First-principles data

SnO2 (space group #62); r²SCAN; theoretical density: 7.182 g/cc; mean nearest-neighbour distance: 2.094 Å; unit cell dimension a: 7.804 Å; lattice parameter b: 3.329 Å; cell parameter along the c axis: 5.365 Å; mean separation ⟨d⟩ between tin and its 7 closest neighbors: 2.142 Å; vs measured: SnO2 (phase not stated): density 6950 kg/m³, or 6.95 g/cm³ (tetragonal)